## monoclinic BiSbSeTe2 [Cm]
HSE06+D3(BJ) results
remark: doubtful: it includes the strain energy of another functional's geometry
ΔH_f: -0.24 eV/atom